DFT results

| crystal | symmetry | case | method | remark | near-Fermi-level density of states (DOS, window half-width ≈ 0.4 eV) [states/eV per atom] |
|---|---|---|---|---|---|
| Ag2Mg | #12 | neutral Mg vacancy, 36-atom cell | DFT (PBE) | - | 0.325 |
| ZrTiGe2Si2 | #22 | - | r2SCAN meta-GGA | - | 0.338 |
| SnSi5C4Ge2 | #156 | Ga dopant on a Si site (site 3 of 5), 5% Ga | PBE+D3(BJ) | - | 0.121 |
| ordered SnS1.5Te0.5 | #156 | neutral S vacancy (site 2 of 3), 24-atom cell | DFT-LDA | - | 0.335 |
| GaLi2PTe | #123 | Si dopant on a Ga site, 12.5% Si | DFT (PBE) | doubtful | 0.280 |
| Au | - | neutral Au self-interstitial, 27-atom cell | DFT (PBE) | - | 0.290 |
| TiMo2ReS8 | Pmm2 | neutral S-on-Mo antisite (site 2 of 2), 24-atom cell | PBE+D3(BJ) | - | 0.388 |
| NiCo2S4 | Fd-3m | - | r2SCAN meta-GGA | - | 0.526 |